Simulation summary

B20 CoGe | HSE06 | ΔEf: 0.08 eV per atom
NbTiN2 (Pmc21, no. 26) | r2SCAN+D3(BJ)+SOC | ΔEf: -1.50 eV per atom
Cr2PtAu5 (I4/mmm, no. 139) | rVV10 (remark: doubtful: it includes the strain energy of another functional's geometry) | ΔEf: 0.09 eV per atom
In3AlP3As (Pmm2, no. 25) | vdW-DF3-opt1 | ΔEf: -0.29 eV per atom
NaAcPH (P4/nmm) | SevenNet-0 (machine-learned potential) | ΔEf: -0.76 eV per atom
Mg4RhZn (P4/mmm, no. 123) | LDA | ΔEf: -0.22 eV per atom
Cu3In2Ge (P6/mmm, no. 191) | LDA | ΔEf: 0.04 eV per atom
WTiC2 (Amm2, no. 38) | SCAN (remark: doubtful: it includes the strain energy of another functional's geometry) | ΔEf: -0.18 eV per atom
W2Mo2Si7Ge (I4mm, no. 107) | r²SCAN | ΔEf: -0.33 eV per atom
Ni2AuAg (Fm-3m, no. 225) | LAK | ΔEf: 0.27 eV per atom
CuInAl3GaO8 (R3m) | GGA-PBEsol | ΔEf: -2.27 eV per atom
NaTaO2 (P63/mmc) | RPA@r2SCAN | ΔEf: -2.43 eV per atom